At the PET-OMat-S (machine-learned potential) level, L12 Fe3Ni shows a mean atomic volume of 11.6 Å³/atom.

According to LDA (VWN), tetragonal Al2 As1 N1 (No. 123) (-4.5% uniaxial strain parallel to [100]) has an electronic DOS in a window of about ±0.2 eV centered on the Fermi energy of 0.140 states/eV per atom.

According to r2SCAN, hexagonal C1 Cr1 In1 Sc1 (No. 187) (constrained to the ScNbInC lattice) has an electronic DOS in a window of about ±0.2 eV centered on the Fermi energy of 0.495 states/eV per atom, a spin polarization P close to the Fermi level of -9.73 % and a maximum atom-resolved spin moment of 2.580 μB.

According to PBEsol+D3(BJ), hexagonal Br2 Cs3 I1 (No. 187) has a lowest zone-center optical phonon frequency (negative if imaginary) of 37.27 cm^-1.

At the PBEsol level, monoclinic As1 Nb5 P5 Ta1 (No. 8) ((010) plane strained biaxially by +0.75%) shows an a-axis lattice constant of 11.92 Å, a lattice constant b of 3.308 Å, a lattice constant c of 10.11 Å, a density ρ of 7.602 g/cm3, an average distance from each atom to its closest neighbor of 2.530 Å and a shortest Nb–neighbor distance in the first coordination shell of 2.518 Å.

According to RPBE, tetragonal K2 Nb1 O6 Ta1 (No. 123) has a formation energy per atom of -2.59 eV atom⁻¹.

At the SevenNet-0 (machine-learned potential) level, BaNbMnP2 (I-4m2) shows a Voigt–Reuss–Hill shear modulus of 27.35 GPa, an E_Hill of 72.35 GPa, an elastic modulus C11 of 92.64 GPa, an elastic modulus C12 of 49.69 GPa, an elastic modulus C13 of 55.31 GPa and an elastic modulus C33 of 111.3 GPa.

According to r2SCAN, tetragonal Co6 Mo1 Ta1 (No. 123) has a mean atomic volume of 11.4 Å³/atom.